BBeGaS4 [No. 16]
functional: HSEsol
energy relative to competing phases: 63 meV/atom

CrH2ORb [No. 5]
functional: r²SCAN
maximum atomic magnetic moment μ_max: 2.12 Bohr magnetons
saturation magnetic polarisation J_s: 0.00 T